Relaxed structures from a DFT study of interstitial H in amorphous InGaZnO4 of low density (5.24 g/cm³)

They can include metastable forms and reference structures, such as a clean host or a free molecule. Learned potentials proposed many of the starting structures, and made any amorphous part.

A periodic cell (Ga24HIn24O96Zn24, charge +1), relaxed in r2SCAN:
169
Lattice="13.4297 0 0 0 13.4297 0 0 0 13.4297" pbc="T T T"
In 11.468 0.296 0.023
In 7.819 5.216 0.025
Zn 4.312 5.964 0.077
O 4.123 2.179 0.177
O 8.919 9.752 0.199
O 5.429 10.094 0.244
O 6.981 1.836 0.369
O 12.443 2.401 0.751
O 11.411 7.919 0.766
O 9.932 1.554 0.983
Ga 9.618 11.255 1.113
O 1.926 0.076 1.249
O 1.785 2.997 1.44
O 8.567 6.486 1.442
O 3.51 5.237 1.624
In 9.573 8.232 1.604
O 5.055 12.816 1.649
Ga 4.788 10.901 1.689
O 12.448 13.155 1.746
O 8.022 3.87 1.758
In 13.252 8.089 1.784
In 0.477 1.32 2.049
Ga 3.541 3.414 2.043
Ga 6.749 2.619 2.076
O 3.101 10.68 2.231
O 8.576 12.226 2.249
In 11.08 2.841 2.33
O 10.705 10.42 2.345
Zn 9.296 0.514 2.503
O 1.708 7.719 2.535
Zn 2.871 12.597 2.571
O 5.135 2.911 2.846
Zn 12.405 11.512 2.782
Zn 8.851 5.178 2.906
O 6.192 10.707 2.881
O 7.533 1.251 3.045
O 10.762 4.716 3.018
O 0.031 9.852 3.034
In 6.62 12.779 3.042
In 2.399 5.942 3.288
Zn 2.073 9.478 3.292
O 12.053 7.312 3.417
O 8.703 8.547 3.46
O 12.697 2.279 3.645
O 0.418 4.975 3.639
O 1.686 1.527 3.871
O 10.14 1.508 3.941
O 2.93 3.903 3.862
Zn 9.633 10.259 3.934
Ga 12.095 5.552 3.984
Ga 1.136 3.299 4.199
Ga 6.62 9.778 4.358
O 3.09 12.576 4.434
O 12.166 12.645 4.488
O 8.014 5.54 4.619
O 6.21 8.024 4.567
Ga 11.777 0.997 4.695
Ga 7.952 7.358 4.694
Zn 4.594 3.232 4.831
In 12.66 8.716 4.801
Zn 8.156 1.298 4.93
O 3.381 6.545 5.006
O 8.117 10.682 5.127
O 6.611 13.178 5.086
Ga 2.615 0.709 5.231
O 2.902 9.372 5.16
O 10.977 9.869 5.349
Zn 4.462 8.136 5.405
Zn 3.653 11.163 5.53
O 6.694 2.537 5.569
O 5.491 10.495 5.714
O 4.151 1.556 5.764
O 11.838 5.548 5.827
O 0.276 10.203 5.947
O 1.01 3.634 6.006
O 0.556 7.547 5.995
In 7.488 4.291 6.237
In 12.139 11.514 6.187
Ga 6.85 11.684 6.239
O 8.696 7.926 6.265
Ga 5.785 1.028 6.455
O 11.852 1.323 6.546
Ga 1.605 9.04 6.469
O 8.698 0.616 6.628
O 4.775 4.394 6.554
O 1.475 0.671 6.679
In 0.328 5.537 6.68
Ga 3.585 5.803 6.653
O 9.376 3.696 6.94
In 9.476 9.831 6.875
Zn 9.986 1.925 7.174
In 0.21 2.286 7.301
Zn 10.93 4.677 7.323
O 4.543 7.368 7.328
O 3.087 11.641 7.416
O 5.884 12.775 7.433
O 10.527 11.64 7.504
O 7.172 5.645 7.779
O 2.131 5.701 7.774
O 7.865 10.951 7.786
In 8.886 6.905 8.04
O 12.684 4.057 8.105
O 13.142 11.973 8.132
O 5.767 1.804 8.217
Zn 4.91 3.493 8.233
O 2.053 8.925 8.223
In 8.911 12.794 8.244
Ga 4.679 11.695 8.284
In 1.669 12.872 8.323
Zn 11.992 0.137 8.45
Ga 5.976 6.92 8.351
O 10.1 8.629 8.479
H 12.96 11.218 8.704
Zn 1.375 7.21 8.849
O 5.286 10.066 8.838
O 10.32 0.849 8.926
O 0.196 1.092 9.029
O 10.218 5.732 9.137
O 13.006 6.674 9.053
O 7.384 7.995 9.055
In 3.761 8.734 9.406
In 7.245 10.029 9.633
Ga 5.878 0.697 9.678
In 11.329 7.673 9.728
O 4.525 12.77 9.791
O 7.503 13.21 9.766
O 4.499 4.065 9.936
In 12.639 4.841 10.045
O 5.144 7.018 10.022
Zn 3.649 5.698 10.441
O 2.471 7.27 10.438
O 1.722 12.575 10.383
Zn 10.523 1.706 10.606
O 8.801 11.046 10.742
O 11.029 3.598 10.776
Zn 0.589 0.762 10.918
Zn 6.93 7.229 10.971
Ga 9.814 5.062 11.1
O 3.572 10.145 11.13
Ga 3.345 12.022 11.058
O 5.734 1.512 11.313
O 11.471 8.98 11.372
Ga 8.304 12.771 11.395
O 11.398 6.227 11.45
O 6.475 9.112 11.499
O 12.164 1.044 11.644
O 8.413 6.219 11.566
O 9.208 0.912 11.826
O 0.138 4.252 11.769
In 4.917 3.356 11.891
Zn 10.178 10.277 11.903
O 1.689 1.725 12.135
O 3.234 4.812 12.19
Zn 2.025 7.587 12.297
Ga 4.707 9.206 12.282
Zn 12.256 2.978 12.356
O 9.047 3.815 12.464
Ga 12.033 7.619 12.527
O 3.784 12.882 12.595
O 7.113 12.31 12.687
O 5.879 4.986 12.846
In 1.71 3.686 12.927
O 3.842 7.732 12.883
Zn 7.204 10.362 12.956
O 10.42 11.946 13.039
Ga 8.67 2.141 13.13
O 0.358 7.668 13.112
In 5.655 0.329 13.155
Ga 2.797 0.865 13.299

A periodic cell (Ga24HIn24O96Zn24, charge +1), relaxed in HSE06:
169
Lattice="13.4297 0 0 0 13.4297 0 0 0 13.4297" pbc="T T T"
In 11.496 0.287 0.045
In 7.79 5.188 0.009
O 4.174 2.1 0.082
Zn 4.303 5.953 0.095
O 8.913 9.773 0.212
O 5.45 10.053 0.258
O 7.005 1.799 0.386
O 12.485 2.422 0.778
O 11.385 7.942 0.776
O 9.97 1.581 0.961
Ga 9.62 11.267 1.126
O 1.951 0.095 1.259
O 1.845 2.996 1.411
O 8.552 6.464 1.4
In 9.519 8.212 1.551
O 5.069 12.802 1.646
O 3.52 5.288 1.682
Ga 4.816 10.891 1.684
O 12.493 13.176 1.75
O 7.968 3.883 1.751
In 13.227 8.111 1.789
In 0.514 1.336 2.054
Ga 6.72 2.616 2.064
Ga 3.514 3.484 2.118
O 3.133 10.672 2.233
O 8.546 12.291 2.167
In 11.124 2.835 2.341
O 10.699 10.486 2.379
Zn 9.269 0.569 2.471
O 1.675 7.726 2.535
Zn 2.907 12.59 2.56
O 5.11 2.918 2.837
Zn 12.402 11.534 2.796
Zn 8.847 5.167 2.882
O 6.211 10.713 2.885
O 10.765 4.701 3.019
O 0.021 9.853 3.041
In 6.633 12.785 3.026
O 7.514 1.271 3.058
In 2.364 5.974 3.309
Zn 2.071 9.485 3.276
O 12.077 7.306 3.427
O 8.744 8.495 3.44
O 0.409 4.969 3.639
O 12.716 2.27 3.659
O 10.163 1.505 3.921
O 1.696 1.556 3.878
O 2.908 3.936 3.901
Ga 12.089 5.55 3.987
Zn 9.653 10.187 3.953
Ga 1.119 3.308 4.227
Ga 6.606 9.786 4.365
O 3.041 12.571 4.439
O 12.178 12.646 4.521
O 8.028 5.54 4.614
O 6.226 8.031 4.562
Ga 11.783 0.995 4.702
Ga 7.962 7.356 4.695
In 12.672 8.705 4.804
Zn 8.149 1.293 4.934
Zn 4.586 3.244 4.855
O 3.36 6.55 5.012
O 8.119 10.653 5.127
O 6.634 13.17 5.074
Ga 2.614 0.713 5.229
O 2.897 9.367 5.16
Zn 4.463 8.122 5.395
O 10.987 9.834 5.376
Zn 3.635 11.163 5.531
O 6.71 2.551 5.601
O 4.173 1.535 5.722
O 5.486 10.509 5.707
O 11.846 5.543 5.831
O 0.982 3.643 6.025
O 0.548 7.541 6.006
O 0.27 10.183 5.959
In 7.545 4.29 6.23
In 12.136 11.484 6.186
Ga 6.858 11.679 6.229
O 8.708 7.918 6.266
Ga 5.786 1.025 6.448
Ga 1.608 9.026 6.47
O 8.734 0.604 6.614
O 11.872 1.338 6.55
O 4.718 4.385 6.573
O 1.519 0.72 6.711
In 0.319 5.539 6.692
Ga 3.563 5.808 6.657
In 9.478 9.818 6.887
O 9.402 3.695 6.953
Zn 9.998 1.92 7.186
In 0.214 2.298 7.325
Zn 10.944 4.692 7.348
O 4.55 7.354 7.308
O 3.089 11.654 7.421
O 5.884 12.768 7.41
O 10.533 11.623 7.5
O 7.178 5.651 7.749
O 2.108 5.718 7.774
O 7.873 10.949 7.781
In 8.876 6.914 8.047
O 12.697 4.071 8.137
O 13.152 11.976 8.111
O 5.736 1.788 8.206
Zn 4.876 3.473 8.241
O 2.073 8.914 8.218
In 8.927 12.789 8.222
Ga 5.973 6.91 8.333
Ga 4.685 11.698 8.275
In 1.671 12.878 8.313
Zn 11.998 0.139 8.429
O 10.091 8.623 8.49
H 12.984 11.229 8.691
O 5.279 10.068 8.841
O 10.327 0.834 8.931
Zn 1.367 7.217 8.869
O 0.193 1.09 9.028
O 7.371 7.994 9.042
O 10.208 5.75 9.136
O 12.998 6.688 9.11
In 3.762 8.733 9.415
In 7.236 10.024 9.62
Ga 5.884 0.692 9.664
In 11.314 7.675 9.741
O 7.514 13.216 9.721
O 4.537 12.761 9.785
O 4.469 4.055 9.945
O 5.137 7.013 9.997
In 12.627 4.851 10.072
O 2.472 7.282 10.45
O 1.731 12.566 10.359
Zn 3.649 5.701 10.472
Zn 10.521 1.696 10.616
O 11.021 3.606 10.787
O 8.77 11.043 10.752
Zn 0.581 0.744 10.914
Zn 6.922 7.233 10.957
Ga 3.349 12.007 11.042
Ga 9.805 5.061 11.114
O 3.58 10.132 11.131
O 5.786 1.519 11.285
O 11.453 8.983 11.37
Ga 8.264 12.783 11.363
O 11.376 6.238 11.468
O 6.465 9.111 11.484
O 8.386 6.193 11.555
O 12.158 1.047 11.671
O 9.191 0.897 11.817
O 0.139 4.245 11.772
In 4.92 3.338 11.871
Zn 10.188 10.315 11.9
O 1.675 1.702 12.14
O 3.233 4.793 12.213
Zn 2.01 7.627 12.305
Ga 4.709 9.196 12.292
Zn 12.255 2.977 12.373
O 9.03 3.804 12.461
Ga 12.013 7.639 12.538
O 7.066 12.313 12.634
O 3.781 12.852 12.581
O 5.86 4.964 12.841
In 1.715 3.656 12.9
O 3.836 7.727 12.882
Zn 7.202 10.375 12.928
In 5.64 0.345 13.132
Ga 8.673 2.127 13.122
O 0.334 7.71 13.122
O 10.467 11.94 13.068
Ga 2.805 0.842 13.281
